First-principles data

tetragonal PtSn2 intermetallic (space group I4/mcm, no. 140) by r²SCAN => formation energy per atom -0.26 eV per atom
Nb4GaC3 (space group P63/mmc) by TM (remark: doubtful: it includes the strain energy of another functional's geometry) => formation energy per atom -0.70 eV per atom
trigonal barium calcium hafnium sulfide (Ba3CaHf2S8) (space group P-3m1, no. 164) by HSE06 => formation energy per atom -1.95 eV per atom
monoclinic In4STe5 (space group C2/m, no. 12) by HSE06 => formation energy per atom -0.32 eV per atom